Simulation summary

We ran r2SCAN+rVV10 on one H2 molecule in a-CaMgSi₂O₆ (at one cell's bottleneck, in a ring of 2 Ca, 1 Mg, 4 Si and 7 O atoms, centred 1.47 Å from the nearest atom of the undisturbed glass, closest contact H to O 1.75 Å) (remark: not checked against measurements; a learned potential made the glass; bonds of the glass change) and found that its barrier to permeation (highest point of the easiest path through the glass, relative to the free gas) is 0.95 eV, its barrier to diffusion (highest point of the easiest path through the glass, relative to the lowest site) is 1.15 eV and its zero-point correction to the barrier to permeation is 0.18 eV.

We ran PBE0-D3(BJ) on r2SCAN+rVV10 geometries on one He atom in a-LaAlO₃ (at one cell's bottleneck, in a ring of 1 Al, 3 La and 4 O atoms, centred 1.21 Å from the nearest atom of the undisturbed glass, closest contact He to O 2.15 Å) (remark: not checked against measurements; a learned potential made the glass; bonds of the glass change; the top is approximate, as no saddle converged) and found that its barrier to permeation (highest point of the easiest path through the glass, relative to the free gas) is 1.21 eV and its barrier to diffusion (highest point of the easiest path through the glass, relative to the lowest site) is 1.03 eV.

We ran r2SCAN+rVV10 on one Ne atom in a-MgAl₂O₄ (at one cell's bottleneck, in a ring of 5 Al and 5 O atoms, centred 1.16 Å from the nearest atom of the undisturbed glass, closest contact Ne to Al 2.15 Å) (remark: not checked against measurements; a learned potential made the glass; bonds of the glass change) and found that its barrier to permeation (highest point of the easiest path through the glass, relative to the free gas) is 2.87 eV, its barrier to diffusion (highest point of the easiest path through the glass, relative to the lowest site) is 2.50 eV and its zero-point correction to the barrier to permeation is 0.05 eV.

We ran r2SCAN on r2SCAN+rVV10 geometries on one H2O molecule in amorphous MgSiO3 (at one cell's bottleneck, in a ring of 2 Mg, 5 Si and 7 O atoms, centred 1.75 Å from the nearest atom of the undisturbed glass, closest contact H to O 1.85 Å) (remark: not checked against measurements; a learned potential made the glass; for the intact gas, which may also react with the glass; one of the path's saddles is unconfirmed, so the barrier may be too low; a lower path may be missing) and found that its barrier to permeation (highest point of the easiest path through the glass, relative to the free gas) is 1.44 eV and its barrier to diffusion (highest point of the easiest path through the glass, relative to the lowest site) is 2.12 eV.

When one He atom in a-GeSe₂ (at one cell's bottleneck, in a ring of 10 Ge and 10 Se atoms, centred 2.5 Å from the nearest atom of the undisturbed glass, closest contact He to Se 2.70 Å) is calculated with r2SCAN on r2SCAN+rVV10 geometries (remark: not checked against measurements; a learned potential made the glass), the barrier to permeation (highest point of the easiest path through the glass, relative to the free gas) is 0.24 eV and the barrier to diffusion (highest point of the easiest path through the glass, relative to the lowest site) is 0.23 eV.

When one Xe atom in amorphous SiO₂ structure of typical density obtained via bond-switching moves (at one cell's bottleneck, in a ring of 7 Si and 7 O atoms, centred 2.25 Å from the nearest atom of the undisturbed glass, closest contact Xe to O 2.77 Å) is calculated with r2SCAN on r2SCAN+rVV10 geometries (remark: not checked against measurements; the glass is a bond-switching model), the barrier to permeation (highest point of the easiest path through the glass, relative to the free gas) is 2.92 eV and the barrier to diffusion (highest point of the easiest path through the glass, relative to the lowest site) is 2.50 eV.

We ran rev-vdW-DF2 on r2SCAN+rVV10 geometries on one He atom in amorphous La2Si2O7 (at one cell's bottleneck, in a ring of 2 La, 2 Si and 4 O atoms, centred 1.91 Å from the nearest atom of the undisturbed glass, closest contact He to O 2.24 Å) (remark: not checked against measurements; a learned potential made the glass) and found that its barrier to permeation (highest point of the easiest path through the glass, relative to the free gas) is 1.01 eV and its barrier to diffusion (highest point of the easiest path through the glass, relative to the lowest site) is 0.92 eV.

We ran r2SCAN+rVV10 on one He atom in a-In₂O₃ (at one cell's bottleneck, in a ring of 5 In and 5 O atoms, centred 1.41 Å from the nearest atom of the undisturbed glass, closest contact He to O 2.04 Å) (remark: not checked against measurements; a learned potential made the glass; bonds of the glass change) and found that its barrier to permeation (highest point of the easiest path through the glass, relative to the free gas) is 1.77 eV, its barrier to diffusion (highest point of the easiest path through the glass, relative to the lowest site) is 1.33 eV and its zero-point correction to the barrier to permeation is 0.07 eV.

We ran r2SCAN on r2SCAN+rVV10 geometries on one triplet O2 molecule in amorphous Hf2Si2O5N2 (remark: not checked against measurements; a learned potential made the glass; the search can miss sites where the gas takes an electron or reacts; for the intact gas, which may also react with the glass; may be too low, as a cell with no path isn't counted; in some cells what the saddle joins is unconfirmed, or the gas is partly an ion, which semilocal DFT favours, or some of the gas's spin passes to the glass, or the top is approximate, as no saddle converged) and found that its barrier to permeation (highest point of the easiest path through the glass, relative to the free gas, median over 4 cells) is 2.68 eV and its barrier to diffusion (highest point of the easiest path through the glass, relative to the lowest site, median over 4 cells) is 2.57 eV.

We ran PBE0-D3(BJ) on r2SCAN+rVV10 geometries on one Kr atom in a-SnO₂ (at one cell's bottleneck, in a ring of 5 Sn and 5 O atoms, centred 1.64 Å from the nearest atom of the undisturbed glass, closest contact Kr to O 2.59 Å) (remark: not checked against measurements; a learned potential made the glass; bonds of the glass change) and found that its barrier to permeation (highest point of the easiest path through the glass, relative to the free gas) is 4.48 eV and its barrier to diffusion (highest point of the easiest path through the glass, relative to the lowest site) is 2.88 eV.

We ran rev-vdW-DF2 on r2SCAN+rVV10 geometries on one Ar atom in a-HfAl₂O₅ (remark: not checked against measurements; a learned potential made the glass; in some cells the top is approximate, as no saddle converged, or one of the path's saddles is unconfirmed, so the barrier may be too low, or a lower path may be missing) and found that its barrier to permeation (highest point of the easiest path through the glass, relative to the free gas, median over 5 cells) is 5.33 eV.

When one triplet O2 molecule in a-TiO₂ (at the bottleneck in one periodic cell, closest contact 2.16 Å between O of the gas and Ti of the glass, opening centred 1.35 Å from the nearest atom of the undisturbed structure) is calculated with rev-vdW-DF2 on r2SCAN+rVV10 geometries (remark: not checked against measurements; a learned potential made the glass; bonds of the glass change; the search can miss sites where the gas takes an electron or reacts; what the saddle joins is unconfirmed; the gas is partly an ion, which semilocal DFT favours; some of the gas's spin passes to the glass; the barrier is only a lower bound for its path; a lower path may be missing; the top is approximate, as no saddle converged), the barrier to permeation (highest point of the easiest path through the glass, relative to the free gas) is 3.32 eV and the barrier to diffusion (highest point of the easiest path through the glass, relative to the lowest site) is 2.59 eV.

We ran rev-vdW-DF2 on r2SCAN+rVV10 geometries on one Kr atom in amorphous Nb2O5 (at one cell's bottleneck, centred 1.54 Å from the nearest atom of the undisturbed glass, closest contact Kr to O 2.62 Å) (remark: not checked against measurements; a learned potential made the glass; bonds of the glass change; the gas only turns or shifts at the saddle) and found that its barrier to permeation (highest point of the easiest path through the glass, relative to the free gas) is 2.64 eV and its barrier to diffusion (highest point of the easiest path through the glass, relative to the lowest site) is 2.66 eV.

When one Kr atom in amorphous GeS2 (at one cell's bottleneck, centred 2.32 Å from the nearest atom of the undisturbed glass, closest contact Kr to S 3.10 Å) is calculated with PBE0-D3(BJ) on r2SCAN+rVV10 geometries (remark: not checked against measurements; a learned potential made the glass), the barrier to permeation (highest point of the easiest path through the glass, relative to the free gas) is 0.52 eV and the barrier to diffusion (highest point of the easiest path through the glass, relative to the lowest site) is 0.87 eV.

When one triplet O2 molecule in a-Sc₂O₃ (at one cell's bottleneck, in a ring of 4 Sc and 4 O atoms, centred 1.1 Å from the nearest atom of the undisturbed glass, closest contact O to Sc 2.21 Å) is calculated with PBE0-D3(BJ) on r2SCAN+rVV10 geometries (remark: not checked against measurements; a learned potential made the glass; bonds of the glass change; the search can miss sites where the gas takes an electron or reacts; for the intact gas, which may also react with the glass; the gas is partly an ion, which semilocal DFT favours; some of the gas's spin passes to the glass; one of the path's saddles is unconfirmed, so the barrier may be too low; a lower path may be missing), the barrier to permeation (highest point of the easiest path through the glass, relative to the free gas) is 3.83 eV and the barrier to diffusion (highest point of the easiest path through the glass, relative to the lowest site) is 2.70 eV.

When one N2 molecule in a-InGaZnO₄ (at the bottleneck in one periodic cell, closest contact 2.24 Å between N of the gas and Zn of the glass, opening centred 0.66 Å from the nearest atom of the undisturbed structure) is calculated with r2SCAN on r2SCAN+rVV10 geometries (remark: not checked against measurements; a learned potential made the glass; bonds of the glass change; one of the path's saddles is unconfirmed, so the barrier may be too low; a lower path may be missing), the barrier to permeation (highest point of the easiest path through the glass, relative to the free gas) is 3.98 eV and the barrier to diffusion (highest point of the easiest path through the glass, relative to the lowest site) is 2.47 eV.